Computed values

SnHf2S4Se2 in P3m1, #156 / SevenNet-l3i5+D3(BJ) (machine-learned potential) / Hill-averaged shear modulus G_H: 22.46 GPa / VRH Young's modulus: 56.46 GPa / stiffness matrix element C11: 119.5 GPa / stiffness matrix element C12: 37.49 GPa / stiffness matrix element C13: 14.63 GPa / stiffness matrix element C33: 38.20 GPa
Pt2SeO in P4/mmm / MACE-MPA-0 (machine-learned potential) / Hill-averaged shear modulus G_H: 14.41 GPa / VRH Young's modulus: 41.87 GPa / stiffness matrix element C11: 160.2 GPa / stiffness matrix element C12: 155.3 GPa / stiffness matrix element C13: 111.6 GPa / stiffness matrix element C33: 264.9 GPa
PbSi3CGe3 in P3m1 / PET-OMAD-S (machine-learned potential) / Hill-averaged shear modulus G_H: 44.85 GPa / VRH Young's modulus: 112.5 GPa / stiffness matrix element C11: 139.8 GPa / stiffness matrix element C12: 48.61 GPa / stiffness matrix element C13: 34.69 GPa / stiffness matrix element C33: 170.8 GPa
YScN2 (yttrium scandium nitride) in C2/m, #12 / PET-MAD-S 1.6 (machine-learned potential) / Hill-averaged shear modulus G_H: 132.9 GPa / VRH Young's modulus: 312.9 GPa / Γ-point frequency of the computational cell's topmost phonon branch: 611.4 1/cm / total energy with respect to the C2-ordered phase: -0.931 meV atom⁻¹ / ν (Hill average): 0.177 / v_L (polycrystal): 8.114 km s⁻¹
V-Sn compound VSn2 in Fddd, #70 / PET-OMat-S (machine-learned potential) / Hill-averaged shear modulus G_H: 49.35 GPa / VRH Young's modulus: 124.6 GPa / ν (Hill average): 0.262 / v_L (polycrystal): 4.433 km s⁻¹ / transverse wave speed c_T in a polycrystalline solid: 2.517 km s⁻¹ / θ_D^el: 304.4 K
TiMo2S8 (titanium molybdenum sulfide) in P-3m1, #164 / GFN1-xTB (tight binding) / Hill-averaged shear modulus G_H: 19.65 GPa / VRH Young's modulus: 49.29 GPa / stiffness matrix element C11: 89.83 GPa / stiffness matrix element C12: 48.99 GPa / stiffness matrix element C13: 20.11 GPa
Ni-Al compound Ni2Al3 in P-3m1, #164, on the lattice of Rh2Al3 / PET-OMat-S (machine-learned potential) / Hill-averaged shear modulus G_H: 61.67 GPa / VRH Young's modulus: 144.2 GPa / stiffness matrix element C11: 152.6 GPa / stiffness matrix element C12: 40.24 GPa / stiffness matrix element C13: 28.28 GPa / stiffness matrix element C33: 156.3 GPa [measured: unstrained Ni2Al3 (P-3m1): Young's modulus 224 GPa]
CaFeAs2O6 in R3 / PET-OMat-S (machine-learned potential) / Hill-averaged shear modulus G_H: 6.60 GPa / VRH Young's modulus: 18.29 GPa / stiffness matrix element C11: 62.64 GPa / stiffness matrix element C12: 40.81 GPa / stiffness matrix element C13: 4.70 GPa / stiffness matrix element C33: 38.24 GPa